LaAuSeSO₈ in P3m1 / evGW@r2SCAN / computed minimum direct band gap: 5.193 eV
NbW₃SSe₇ in Cm / DFT-LDA / electronic DOS in a window of about ±0.4 eV centered on the Fermi energy: 0.280 states/eV per atom
vacancy-ordered double perovskite Cs₂SnCl₆ / PET-OMat-S (machine-learned potential) / Voigt–Reuss–Hill shear modulus: 4.35 GPa / polycrystalline Young's modulus (Hill): 11.09 GPa / c11: 12.83 GPa / c12: 5.88 GPa / c44: 5.05 GPa / Poisson's ratio νH in the Hill approximation: 0.275
MgCd₃STe₃ in P3m1 / PBE0 / computed E_gap: 2.27 eV
Mg6Te5Se in C2/m, -3.6% uniaxial strain along [010] / GGA-PBEsol (remark: doubtful: the gap is so narrow that the bands may be inverted) / directional harmonic mean hole mass ⟨1/mh*⟩⁻¹: 0.294 m₀
Zn6STe5 in P3m1, +3% biaxial strain in the (10-10) plane / evGW0@r2SCAN / computed E_gap: 1.47 eV
MoIr₂Co in Amm2 / GGA-PBEsol / longitudinal wave velocity of the polycrystalline aggregate: 5.844 km s⁻¹ / transverse sound velocity vt of the polycrystalline aggregate: 3.256 km s⁻¹ / θD^el: 455.2 K
MgZrFeGe₂ in C2/m / r2SCAN+rVV10 / electronic DOS in a window of about ±0.2 eV centered on the Fermi energy: 0.612 states/eV per atom
WTiMo2S8 in Imm2 / rev-vdW-DF2 / electronic DOS in a window of about ±0.4 eV centered on the Fermi energy: 0.303 states/eV per atom
Mn₆CN₂ in P3̄1m, at 10 GPa / mBEEF (remark: doubtful) / mean atomic volume: 9.5 Å³/atom
WSnS₄ in Cm / r2SCAN+rVV10 / mean atomic volume: 20.9 Å³/atom
Zn₂LaBiO₆ in R3̄, +3.6% shear strain between [11-20] and [1-100] / r²SCAN / electron effective mass: 0.49 m₀